Within PBEsol, InScGe2O7 in C2 (C2 order with 33% unlike pairs) is found to have an energy relative to the C2 order with 100% unlike pairs of 0.903 meV/atom.
LaYSi2O7 in C2/m (C2 order with 67% unlike pairs) was studied in r²SCAN, where its energy relative to the C2 order with 100% unlike pairs equals 1.144 meV/atom.